Computed values

r2SCAN+rVV10 gives thiophene adsorbed on TiN(111), with a full layer of O in the places of the next N (coverage 1.08 per nm², intact) (remark: an idealized termination) a net Bader charge on the adsorbate of 0.06 e and a work function change on adsorption of -0.15 eV.

DFT-r2SCAN predicts that N on C's site next to interstitial F in 4H-SiC (space group P63mc) (4H polytype, charge 0, on the C site with 4 Si at 1.89 Å, atom: Si with 1 F at 1.80 Å, 3 C at 1.89 to 1.92 Å and 1 N at 2.02 Å, 1.8 Å from the defect) has a Bader charge of Si (ground state) of 2.79 e and a change in the Bader charge of Si (from the perfect crystal) of 0.06 e.

ωB97M-V/SMD//B3LYP-D4 gives the fourth intermediate in the aqueous cleavage of the Ge-O bond of Ge(OH)2F-OGe(OH)3 (a cluster model of GeO2) by HF (3 further explicit waters, etchant at 1 mol/L, associative path; at this point: adduct) a Ge-O Wiberg bond order (bond to the leaving group) of 0.62, an intrinsic atomic orbital charge on the central Ge of 1.77 e and an intrinsic atomic orbital charge on the leaving O of -0.95 e.

PBEsol on HSE06 geometries gives Al_Si in α-quartz SiO2 (charge 0, spin 1/2, about C1 symmetry, nucleus: Si with 4 O at 1.59 to 1.67 Å, 1.67 Å from the atom with the most spin) (remark: HSE06, which gave the structure, may spread the hole too far; the isotropic part lacks core polarization) an isotropic ²⁹Si hyperfine coupling a of 20.2 MHz and an axial ²⁹Si hyperfine coupling b (A∥ = a + 2b) of -0.53 MHz.

r2SCAN+rVV10//rev-vdW-DF2 predicts that the cubic CoSi2 (111) surface (space group Fm-3m) (outer planes as cut: Si/Co/Si/Si at depths of 0.0/0.8/1.5/3.1 Å) (remark: not checked against measurements) has a surface energy of 1.9 J/m².

DFT-PBEsol gives 33.3 cation% Sc-doped layered hexagonal AlN (buckling suppressed, dopants filling complete columns parallel to c) (stress-free, Al32Sc16N48 cell) a lattice constant a of 3.424 Å and a lattice constant c of 4.307 Å.

RPBE//rev-vdW-DF2 gives the (310) surface of CuAl2 (space group I4/mcm) (outer planes as cut: Al/Al/Cu2/Al at depths of 0.0/0.1/0.4/0.6 Å, axes: 6.0 × 6.0 × 4.9 Å) (remark: not checked against measurements) a surface energy of 1.1 J/m².

r2SCAN+rVV10 on rescaled r2SCAN geometries predicts that O_i in cubic W (space group Pm-3n) (most stable site, O next to 5 W, O taken from H2O with release of H2) (remark: the same calculation in r2SCAN missed its lab check on heats of solution) has a solution energy (without zero-point energy) of 2.01 eV and a solution energy (with zero-point energy from r2SCAN) of 1.82 eV.

optB88-vdW//rev-vdW-DF2 predicts that an adlayer of IrCp on Si-terminated IrSi(011) (axes b < a < c) (1.57 nm² cell) (remark: not checked against measurements; a forced packing, past saturation) has a mean formation energy per adsorbate (5.1 per nm², against Ir(s), CH4(g) and H2(g)) of 5.99 eV.

optB88-vdW//r2SCAN+rVV10 predicts that the reaction [C2H5O]* + HfI4 → I* + [C2H5O]HfI3 at a full inhibitor layer of ethanol (bound by EtOH → C2H5O* + ½ H2; 5.7 per nm²) on clean Ru(0001) surface (1.57 nm² cell) (remark: not checked against measurements; a lower path may exist; from a constrained structure, not a true saddle; the top may be a constrained point on the way into the layer) has a transition-state energy (relative to the separated reactants) of 0.41 eV.

DFT-HSE06 predicts that La,Ce-codoped m-ZrO2 (P21/c), 6.25% La and 3.12% Ce per cation site, compensating V_O on 1.56% of O sites (stress-free, one quasi-random Zr29La2CeO63 cell) (remark: not checked against measurements) has a calculated band gap (counting any defect levels) of 3.8 eV.

rev-vdW-DF2 gives Cu(111) under a methylated silica monolayer that faces it with 4 hydroxyl groups per Si8O12 cell (a model of a low-k dielectric) (remark: not checked against measurements; an idealized interface) a work of adhesion of 0.213 J/m².

r2SCAN with semicore states predicts that an In atom (bonded to 5 O at 2.12 to 2.26 Å) in amorphous In-Ga-O with In:Ga = 1:1 (defect-free, quenched sample 4) (remark: such values missed their lab check, which had only other elements; a learned potential made the glass) has a quadrupole coupling C_Q of ¹¹⁵In of 303 MHz.

r2SCAN+rVV10 gives the reaction PH2C(CH3)3(g) → PHC(CH3)3* + H* (dissociative adsorption) at neighbouring atoms of two dimers in one row (bare Si and bare Si) on otherwise H-terminated Si(001)-(2×1) (2.36 nm² cell) a P-Si distance at the transition state (a bond that the reaction forms) of 2.25 Å, a H-Si distance at the transition state (a bond that the reaction forms) of 1.99 Å, a P-H distance at the transition state (a bond that the reaction breaks) of 1.62 Å and a lower bound on the transition state's imaginary frequency of 648 cm-1.

PBE0-D3(BJ)//ωB97X-D3(BJ) predicts that C2F3⁻ formation by electron attachment to gas-phase C2F3I with loss of a neutral iodine atom (parent molecule: trifluoroiodoethylene) (remark: not checked against measurements) has a thermochemical threshold energy at 0 K of 0.74 eV.

RPBE//r2SCAN+rVV10 gives the etch step *TiCl2 + *Cl → TiCl3(g) (the Ti is an adatom, and takes Cl from the terrace) on Cl-covered Ti(0001) (0.8 Cl atoms per nm² on the terrace) (1.19 nm² cell) (remark: not checked against measurements; its electronic state is in doubt; other bonds change too; r2SCAN+rVV10's magnetism here may be an artefact) a reaction energy (to the adsorbed products, before desorption) of 0.17 eV.

HSE06+rVV10 on r2SCAN+rVV10 geometries predicts that Hf adatom on a free-standing 1H-MoS2 monolayer with two neighbouring V_S2 column vacancies, top and bottom S missing in each (remark: the same calculation in r2SCAN+rVV10 missed its lab check; a lower state that displaces an atom of the sheet isn't counted) has a binding energy (at its deepest site, against the free atom, positive if bound) of 7.42 eV and an energy relative to an adatom on the pristine sheet (at its deepest site) of -4.79 eV.

PBE0-D3(BJ)//ωB97X-D3(BJ) predicts that the electron-attachment-induced cleavage of vapor-phase IrH(PF3) into neutral Ir(PF3) and the atomic hydrogen anion (remark: not checked against measurements; includes a large, rough spin-orbit shift) has a thermochemical threshold energy at 0 K of 2.11 eV.

DFT-HSE06 gives Sb_Ga in monoclinic ZnGaInO4 (space group P2/m) (with its cations ordered, in its lowest form at each charge) (remark: not checked against measurements) a change in formation energy at a hydrostatic volume change of -1.5% (charge +2, Fermi level at the valence band top) of 203 meV, a change in formation energy at a hydrostatic volume change of +1.5% (charge +2, Fermi level at the valence band top) of -195 meV, a change in formation energy at -2% biaxial strain in the (001) plane (charge +2, Fermi level at the valence band top) of -96 meV, a change in formation energy at +2% biaxial strain in the (001) plane (charge +2, Fermi level at the valence band top) of 92 meV, a change in formation energy at -1% strain under uniaxial stress along [100] (charge +2, Fermi level at the valence band top) of 7 meV and a change in formation energy at +1% strain under uniaxial stress along [100] (charge +2, Fermi level at the valence band top) of -10 meV.

HSE06 + Boltzmann transport with a constant mean free path gives cubic SnPd2Lu (space group Fm-3m) (r2SCAN structure) (remark: the same calculation in r2SCAN missed its lab check) an ordinary weak-field Hall coefficient at 295 K (negative if electron-like) of 3.35 ×10⁻¹⁰ m³/C.

ωB97M-V/SMD//B3LYP-D4 gives the aqueous oxidation of the Si-H bond of Si(SiH3)3-H (a cluster model of silicon) by H2O2 with NH3 (3 further explicit waters, etchant at 1 mol/L, its parts already together, multistep oxidation) (remark: this method missed its lab check; probably too high, as this functional overestimates saddles with a long O-O bond) an electronic energy of the second transition state relative to the separated reactants (H-O forms, Si-H breaks and O-O breaks) of 74.7 kJ/mol.

LAK on r2SCAN geometries predicts that an O atom (bonded to 3 Ga; 2.88 Å from the defect) at an O vacancy holding one H (charge +1; as H on metal; the missing O was bonded to 3 Ga; nearest metals Ga at 1.7 Å, Ga at 1.9 Å, Ga at 2.1 Å, Ga at 3.3 Å and Ga at 3.4 Å) in amorphous-phase Ga2O3 (remark: such values missed their lab check; a learned potential made the glass) has a quadrupole coupling C_Q of ¹⁷O of 4.50 MHz.

r2SCAN+rVV10 gives the reaction O-H* + Hf(NEtMe)4 → O-Hf(NEtMe)3* + HNEtMe (Hf(NEtMe)4 = tetrakis(ethylmethylamido)hafnium) on native oxide of molybdenum, modeled as amorphous MoO3 with 4.1 OH per nm² (1.46 nm² cell) (remark: not checked against measurements; one patch of a glass that a learned potential made) a reaction energy (from the separated reactants to the adsorbed products) of -2.71 eV, a reaction energy (from the separated reactants to the separated products) of -1.94 eV and a desorption energy of the gaseous product of 0.77 eV.

LAK on r2SCAN geometries predicts that an O atom (bonded to 1 In and 2 Ga; to 3 In and 1 Ga without the defect; 2.45 Å from the defect) at an O vacancy holding one H (charge -1; as H on metal; the missing O was bonded to 3 In and 1 Ga; nearest metals In at 1.7 Å, Ga at 2.2 Å, In at 2.2 Å, Ga at 2.5 Å and Ga at 3.5 Å) in amorphous In-Ga oxide (In:Ga = 2:1) (remark: such values missed their lab check; a learned potential made the glass; metals trap two of the electrons, and in HSE06 such forms are almost never as stable as charge +1) has a quadrupole coupling C_Q of ¹⁷O of -5.58 MHz.

LAK gives FeB-type HfSi (remark: not checked against measurements) a ballistic conductance per area (across the (001) plane) of 0.215 ×10¹⁵ S/m², a ballistic conductance per area (across the (100) plane) of 0.232 ×10¹⁵ S/m², a ballistic conductance per area (across the (010) plane) of 0.251 ×10¹⁵ S/m², a ballistic conductance per area (across the (110) plane) of 0.243 ×10¹⁵ S/m², a ballistic conductance per area (across the (101) plane) of 0.225 ×10¹⁵ S/m² and a ballistic conductance per area (across the (011) plane) of 0.243 ×10¹⁵ S/m².

rev-vdW-DF2 on r2SCAN+rVV10 geometries gives one HCl molecule on free-standing monolayer h-BN with a ten-atom hole (two fused rings) whose 8 rim atoms each carry one H (the relaxed defect's two sides differ, and one is called the upper) (remark: r2SCAN+rVV10 missed its lab check on the few such cases measured; partly strain, at r2SCAN+rVV10's lattice constant) an energy relative to the free gas (at the transition state for passing through) of 0.116 eV and a barrier to pass through the sheet from its physisorption well on the upper side of 0.36 eV.

HSE06-D3(BJ)//r2SCAN+rVV10 gives an inhibitor layer of (dimethylamino)trimethylsilane (bound by SiMe3(NMe2) + H* → SiC3H9* + C2H7N) on amorphous Al2O3 with 7.2 OH per nm² (1.11 nm² cell) (remark: r2SCAN+rVV10 missed its lab check on layers' densities and losses; one patch of a glass that a learned potential made; the slab has a lower form) a reaction energy per added molecule (from 0 to 0.9 per nm²) of -1.21 eV, a reaction energy per added molecule (from 0.9 to 1.8 per nm²) of -1.20 eV, a reaction energy per added molecule (from 1.8 to 2.7 per nm²) of -1.06 eV and a reaction energy per added molecule (from 2.7 to 3.6 per nm²) of -0.34 eV.

transition-state theory on rev-vdW-DF2//r2SCAN+rVV10 gives the reaction Ru(EtCp)2 → C14H17Ru* + H* (by C-H scission; Ru(EtCp)2 = bis(ethylcyclopentadienyl)ruthenium) at a full inhibitor layer of 2,2,6,6-tetramethyl-3,5-heptanedione (enol) (bound by Hthd → C11H19O2* + ½ H2; 1.3 per nm²) on clean Cu(111) surface (1.48 nm² cell, gas at 10 Pa) (remark: not checked against measurements; the inhibitors move aside, over an unknown barrier; with estimated vibrations) a Arrhenius activation energy of the reaction from the adsorbed state (250 °C) of 1.41 eV, a log10 of the rate constant of the reaction from the adsorbed state in s⁻¹ (250 °C) of 0.3, a log10 of the reverse rate constant in s⁻¹ (250 °C) of 6.4 and a log10 of the reaction probability per collision (250 °C) of -12.7.

r2SCAN+rVV10 with HSE06 band edges gives Ni_i in Te-I (in the growth that favours it most, with chemical potentials relative to the elements of -0.73 eV for Ni) (remark: an unsure finite-size correction; a lower state may be missing; the defect may not keep this charge in a larger cell; not checked against measurements) a formation energy with Fermi level at valence band top (charge +2) of 1.69 eV.

DFT-r2SCAN gives the Li_Al–O_N center in 2H-AlN (in its lowest form at each charge) (remark: the spin is unsure; not checked against measurements) a transition level above valence band (+1/0) of 0.14 eV, a pressure coefficient of the transition level's height above the valence band (+1/0) of -5 meV/GPa and a pressure coefficient of the transition level's depth below the conduction band (+1/0) of 47 meV/GPa.

r2SCAN+rVV10 gives polar orthorhombic ZrO2 (space group 29) with cation-site Sr at 3.12% and compensating O vacancies on 1.56% of the O sublattice ((111) film at +2% biaxial strain, one quasi-random Zr31SrO63 cell, uniform polarization reversal with the polar and spacer layers swapping roles) a mean travel of the anions relative to the cations of 0.494 Å and an effective charge of an anion over its travel of -1.97 e.

ωB97X-D3(BJ) gives gaseous IrBr(CO)3 (name: bromotricarbonyliridium) a largest C-Ir-C angle of 175 degrees.